Simulation summary

formula & space group & functional & result \\
\hline
monoclinic TlHgVO$_5$ & C2/c, No. 15 & r²SCAN & V–O nearest-neighbor distance 1.70 Å; Hg–O nearest-neighbor distance 2.07 Å; Tl–O nearest-neighbor distance 2.12 Å \\
La8Bi4AsTe3 & R-3m & r2SCAN+rVV10 & La–As nearest-neighbor distance 3.15 Å; La–Bi nearest-neighbor distance 3.24 Å; La–Te nearest-neighbor distance 3.26 Å \\
monoclinic Zr$_2$RhGa$_3$ & Cm, No. 8 & r²SCAN & Rh–Ga nearest-neighbor distance 2.46 Å; NN Ga–Ga separation 2.52 Å; Zr–Ga nearest-neighbor distance 2.90 Å \\
monoclinic SbF$_4$ & P2$_1$/c, No. 14 & r2SCAN+rVV10 & Sb–F nearest-neighbor distance 1.86 Å \\
trigonal EuMgCdP$_2$ & P3m1, No. 156 & r²SCAN & Cd–P nearest-neighbor distance 2.61 Å; Mg–P nearest-neighbor distance 2.61 Å; Eu–P nearest-neighbor distance 3.04 Å \\
monoclinic C$_{15}$H$_{17}$N$_3$O$_4$S & P2$_1$, No. 4 & r2SCAN+rVV10 & H–N nearest-neighbor distance 1.03 Å; C–H nearest-neighbor distance 1.08 Å; O–N nearest-neighbor distance 1.22 Å; C–N nearest-neighbor distance 1.33 Å; NN C–C separation 1.38 Å; O–S nearest-neighbor distance 1.44 Å \\
monoclinic CsCeP$_2$S$_6$ & P2$_1$/c, No. 14 & r2SCAN+rVV10 & P–S nearest-neighbor distance 2.00 Å; Ce–S nearest-neighbor distance 2.97 Å; Cs–S nearest-neighbor distance 3.46 Å \\
tetragonal Ti$_3$Pd$_{12}$Al & P4/mmm, No. 123 & r²SCAN & Ti–Pd nearest-neighbor distance 2.69 Å; NN Pd–Pd separation 2.74 Å; Pd–Al nearest-neighbor distance 2.75 Å \\
orthorhombic Ca$_2$ZnRhO$_5$ & Cmc2$_1$, No. 36 & r²SCAN & Zn–O nearest-neighbor distance 1.90 Å; Rh–O nearest-neighbor distance 1.98 Å; Ca–O nearest-neighbor distance 2.31 Å \\
cubic YFe$_4$As$_{12}$ & Im$\bar{3}$, No. 204 & r²SCAN & Fe–As nearest-neighbor distance 2.34 Å; Y–As nearest-neighbor distance 3.11 Å \\
orthorhombic MnFe$_2$Pd$_5$ & Pbam, No. 55 & r²SCAN & Mn–Pd nearest-neighbor distance 2.61 Å; Fe–Pd nearest-neighbor distance 2.66 Å \\
orthorhombic CaNiIr & Imma, No. 74 & r²SCAN & NN Ni–Ni separation 2.57 Å; Ni–Ir nearest-neighbor distance 2.59 Å; Ca–Ir nearest-neighbor distance 3.03 Å \\
monoclinic SrGa$_2$PaI$_8$ & P2/m, No. 10 & r2SCAN+rVV10 & Pa–I nearest-neighbor distance 2.99 Å; Ga–I nearest-neighbor distance 3.06 Å; Sr–I nearest-neighbor distance 3.23 Å \\
monoclinic Ba$_2$VSe$_5$ & Cm, No. 8 & r2SCAN+rVV10 & V–Se nearest-neighbor distance 2.20 Å; Ba–Se nearest-neighbor distance 3.38 Å \\
rhombohedral Li$_2$SrZn$_2$Ge$_2$ & R$\bar{3}$m, No. 166 & r²SCAN & Zn–Ge nearest-neighbor distance 2.49 Å; Li–Zn nearest-neighbor distance 2.72 Å; Sr–Ge nearest-neighbor distance 3.31 Å \\
LuNi & Pnma & r²SCAN & NN Ni–Ni separation 2.46 Å; Lu–Ni nearest-neighbor distance 2.80 Å \\